First-principles data

At the r2SCAN+rVV10 level, bis(ethylcyclopentadienyl)ruthenium adsorbed on a full inhibitor layer of butylphosphonic acid (bound by BuPO3H2 → PC4H10O3* + ½ H2; 5.7 per nm²) on clean ruthenium (0001) surface (supercell area of 1.57 nm²) (remark: the reference layer relaxed to a lower form) shows a d_min(H_molecule–H_inhibitor) of 2.27 Å, a Ru height of the precursor above the pristine layer's top heavy atom of 2.6 Å and an adsorbate net charge from Bader analysis of 0.01 e.
At the r2SCAN+rVV10 level, tetrakis(dimethylamido)molybdenum adsorbed on a full inhibitor layer of acetylacetone (enol) (bound by Hacac → C5H7O2* + ½ H2; 3.4 per nm²) on bare TiN(100) (1.78 nm² cell) (remark: its electronic state is in doubt) shows a d_min(H_molecule–H_inhibitor) of 2.24 Å, a Mo height of the precursor above the pristine layer's top heavy atom of 4.2 Å and an adsorbate net charge from Bader analysis of 0.03 e.
At the r2SCAN+rVV10 level, tricarbonyl(2,3-dimethylbutadiene)ruthenium adsorbed on a full inhibitor layer of acetic acid (bound by AcOH → C2H3O2* + ½ H2; 6.7 per nm²) on clean copper (111) surface (supercell area of 1.48 nm²) shows a d_min(H_molecule–H_inhibitor) of 2.31 Å, a Ru height of the precursor above the pristine layer's top heavy atom of 3.9 Å and an adsorbate net charge from Bader analysis of 0.00 e.
According to r2SCAN+rVV10, bis(tert-butylimido)bis(dimethylamido)molybdenum adsorbed on a full inhibitor layer of pyridine (bound by pyridine → C5H4N* + ½ H2; 4.6 per nm²), less one molecule per cell, on clean molybdenum (110) surface (supercell area of 1.54 nm²) (remark: its electronic state is in doubt) has a d_min(H_molecule–H_inhibitor) of 2.25 Å, a Mo height of the precursor above the pristine layer's top heavy atom of 4.1 Å and an adsorbate net charge from Bader analysis of 0.01 e.
According to r2SCAN+rVV10, tetrakis(tert-butoxo)hafnium adsorbed on a full inhibitor layer of pyridine (bound by pyridine → C5H4N* + ½ H2; 4.7 per nm²) on clean tungsten (110) surface (supercell area of 1.48 nm²) has a d_min(H_molecule–H_inhibitor) of 2.09 Å, a Hf height of the precursor above the pristine layer's top heavy atom of 3.5 Å and an adsorbate net charge from Bader analysis of 0.00 e.
According to r2SCAN+rVV10, bis(ethylcyclopentadienyl)ruthenium adsorbed on a full inhibitor layer of butylphosphonic acid (bound by BuPO3H2 + OH* → PC4H10O3* + H2O; 4.7 per nm²), less one molecule per cell, on amorphous Ta2O5 with 4.7 OH per nm² (1.27 nm² cell) (remark: one patch of a glass that a learned potential made; the reference layer relaxed to a lower form; the slab has a lower form) has a d_min(H_molecule–H_inhibitor) of 2.00 Å, a Ru height of the precursor above the pristine layer's top heavy atom of 1.0 Å and an adsorbate net charge from Bader analysis of 0.01 e.
According to r2SCAN+rVV10, bis(cyclopentadienyl)dimethylhafnium adsorbed on a full inhibitor layer of acetylacetone (enol) (bound by Hacac + OH* → C5H7O2* + H2O; 3.3 per nm²) on amorphous HfO2 with 6.7×10¹⁴ OH/cm² (supercell area of 1.19 nm²) (remark: one patch of a glass that a learned potential made) has a d_min(H_molecule–H_inhibitor) of 2.21 Å, a Hf height of the precursor above the pristine layer's top heavy atom of 2.5 Å and an adsorbate net charge from Bader analysis of 0.00 e.
At the r2SCAN+rVV10 level, bis(ethylcyclopentadienyl)ruthenium adsorbed on a full inhibitor layer of butanethiol (bound by BuSH + OH* → C4H9S* + H2O; 5.2 per nm²) on amorphous InGaZnO4 with 6.9 OH per nm² (1.16 nm² cell) (remark: one patch of a glass that a learned potential made; the slab has a lower form) shows a d_min(H_molecule–H_inhibitor) of 2.27 Å, a Ru height of the precursor above the pristine layer's top heavy atom of 1.5 Å and an adsorbate net charge from Bader analysis of 0.01 e.
According to r2SCAN+rVV10, (cyclopentadienyl)tris(dimethylamido)hafnium adsorbed on a full inhibitor layer of butyl(dimethylamino)dimethylsilane (bound by SiMe2(nBu)(NMe2) + H* → SiC6H15* + C2H7N; 2.1 per nm²) on amorphous SiO2 with 4.1 OH per nm² (1.45 nm² cell) (remark: one patch of a glass that a learned potential made; the slab has a lower form) has a d_min(H_molecule–H_inhibitor) of 2.13 Å, a Hf height of the precursor above the pristine layer's top heavy atom of -0.1 Å and an adsorbate net charge from Bader analysis of 0.01 e.